## In0.1875Ga0.8125N/GaN on GaN(0001)
HSE06+SOC results
calculated bandgap of GaN: 3.22 eV